crystal & space group & method & remark & result \\
\hline
orthorhombic SnInYLa & Amm2, no. 38 & r2SCAN & - & permittivity at 633 nm (ε1) 7.6; permittivity at 633 nm (ε2) 18 \\
monoclinic NpIn₃Br₆ & P2₁/c, no. 14 & r²SCAN+U & - & energy above hull 37 meV/atom; density 4.76 g/cm³ \\
hexagonal Ni₃YSi₂ & P6/mmm, no. 191 & r2SCAN & metallic, and in good metals electrons carry most of the heat & bulk over shear modulus 1.96; longitudinal sound speed 6.54 km/s; transverse sound speed 3.61 km/s; mean sound speed 4.02 km/s; Debye temperature 500 K; minimum lattice thermal conductivity 1.3 W/(m K) \\
orthorhombic PdSr₂ & Pnma, no. 62 & r2SCAN & - & unscreened plasma energy of free electrons 2.18 eV; least unscreened plasma energy over polarisations 2.02 eV; lowest plasmon 6.33 eV; plasmonic quality −ε1/ε2 at 633 nm 0.72; sunlight absorbed by an opaque piece 43 %; daylight through a 10 nm film 48 % \\
tetragonal InRh₂Ta₂Sb & I4̄2d, no. 122 & r2SCAN & - & volume 19 Å³/atom \\
Pd7Au2 & P-31m & r2SCAN & - & volume 16 Å³/atom \\
monoclinic C₁₆H₁₀CoN₁₂ & C2/m, no. 12 & r²SCAN+rVV10 & - & electron density of states mass 17 m_e; effective density of conduction states at 300 K 1.7e+21 per cm³; distance to the next conduction band of its spin 0.99 eV; hole density of states mass 15 m_e; effective density of valence states at 300 K 1.4e+21 per cm³; distance to the next valence band of its spin 0.06 eV \\
orthorhombic magnesium hafnate & Cmcm, no. 63 & r2SCAN & - & volume 12 Å³/atom \\
orthorhombic GaLiF₄ & Cmmm, no. 65 & r2SCAN & - & formation energy -3.0 eV/atom \\
tetragonal ZnAu₄Pd₅ & P4/mmm, no. 123 & r2SCAN & - & volume 16 Å³/atom \\
cubic YRbFr₂Cl₆ & Fm3̄m, no. 225 & r²SCAN+rVV10 & - & volume 36 Å³/atom \\
orthorhombic barium thiosilicate & Ama2, no. 40 & r²SCAN+rVV10 shifted to the HSE06 gap & - & refractive index at long wavelengths 2.12; electronic permittivity 4.48; refractive index at 589 nm 2.19; birefringence at long wavelengths 0.041; birefringence at 589 nm 0.045; Abbe number 22 \\
rhombohedral Ir₁₂BaB₆ & R3̄m, no. 166 & r2SCAN & - & unscreened plasma energy of free electrons 2.87 eV; least unscreened plasma energy over polarisations 2.70 eV; sunlight absorbed by an opaque piece 42 %; daylight through a 10 nm film 18 %; width of hyperbolic range 0.00 eV; mean interband ε2 from 800 to 2500 nm 39 \\
La4Si4I3 & C2/m & r²SCAN+rVV10 & - & elastic constant (C46) -7.4 GPa \\
tetragonal InRu₅Y₂Si₂ & P4/mbm, no. 127 & r2SCAN & - & wavelength (dip in reflectance) 620 nm; reflectance (dip in reflectance) 42 % \\
LiAuP2 & Cc & r2SCAN & - & volume 18 Å³/atom \\
cubic IrMg₃La₃ & Fd3̄m, no. 227 & r2SCAN & - & computed band gap 0.0 eV \\
monoclinic C₄H₈ClCuOS & P2₁/c, no. 14 & r²SCAN+rVV10 & - & mean Bader basin volume (Cu) 14.2 Å³; mean Bader basin volume (H) 5.9 Å³; mean Bader basin volume (C) 8.1 Å³; mean Bader basin volume (O) 13.7 Å³; mean Bader basin volume (S) 18.4 Å³; mean Bader basin volume (Cl) 28.8 Å³ \\
Sc2Ag3Ga2 & Cmmm & r2SCAN & - & quadrupole coupling size (Ga) 14.4 MHz; highest NQR line (Ga) 7.41 MHz \\
Ba2SrNbO6 & P21/c & r2SCAN & - & volume 16 Å³/atom \\
C8H8Br2Pt & P21/c & r²SCAN+rVV10 & - & computed least direct gap 2.47 eV; computed band gap with spin-orbit coupling 2.45 eV \\
Sc3Ni8Sb & R3m & r2SCAN & - & magnetic moment 0.0 μB/atom \\
tetragonal InIr₂Ta₂Sb & I4̄2d, no. 122 & r2SCAN & - & gap slope with pressure 0.7 meV/GPa; computed gap slope with log volume -0.13 eV; computed least direct gap slope with log volume -0.13 eV; hydrostatic bulk modulus 195 GPa \\
orthorhombic Ga₄Ru₃Y₂ & Fmmm, no. 69 & r2SCAN & - & bulk modulus 113 GPa \\